First-principles data

T′-La2CuO4 (I4/mmm), (100) surface, 10.0 Å film by PBE → average nearest-neighbor distance ⟨d<sub>NN</sub>⟩ 2.161 Å, film thickness (nucleus to nucleus) 8.190 Å, minimum distance between any two atoms 1.879 Å
(110) cubic europium hexaboride surface (Pm-3m), slab thickness = 8.8 Å by PBEsol → workfunction 5.03 eV; vs experiment: EuB6 (Pm-3m): work function 4.89 eV (298 K)
hexagonal AlInO<sub>3</sub> (P6<sub>3</sub>/mmc) by PBE0@PBE → theoretical lowest direct bandgap 5.039 eV
hexagonal gallium mononitride by HSE06@PBE → theoretical lowest direct bandgap 3.198 eV; vs experiment: band gap 3.4 eV (wurtzite, at Γ)
cubic Co<sub>4</sub>MoNb (F-43m) by MACE-MPA-0 (machine-learned potential) → volume 12.4 Å3/atom
BN (Fmm2), sheet, 4 layers by optB88-vdW → electron affinity 2.24 eV; vs experiment: BN (cubic, F-43m): electron affinity -0.3 eV
(110) zircon-type lutetium(III) phosphate surface (I4<sub>1</sub>/amd), slab thickness = 9.6 Å by PBE+D3 → E<sub>vac</sub> − E<sub>VBM</sub> 7.32 eV
W2MoSi6 (Fmmm), neutral Mo-on-Si antisite (next to 1 Mo, 5 Si and 4 W), 27-atom cell by PBEsol → average nearest-neighbor outward relaxation at the defect site 0.021 Å, maximum atomic displacement in the host lattice 0.161 Å
(100) orthorhombic GaNi<sub>2</sub>As surface (Pmn2<sub>1</sub>), slab thickness = 5.2 Å by PBE → average nearest-neighbor distance ⟨d<sub>NN</sub>⟩ 2.334 Å, film thickness (nucleus to nucleus) 3.580 Å, minimum distance between any two atoms 2.317 Å
triclinic Hf<sub>2</sub>SnSiO<sub>8</sub> (P-1) by RPBE (remark: doubtful: it includes the strain energy of another functional's geometry) → formation enthalpy -2.46 eV per atom
tetragonal Zr<sub>4</sub>CuLiSb<sub>6</sub> (I-42m) by PET-OMAD-S (machine-learned potential) → formation enthalpy -0.56 eV per atom
ilmenite-type ZnGeO3 (R-3), (11-20) surface, 7.5 Å film by HSE06@PBE → theoretical bandgap 3.70 eV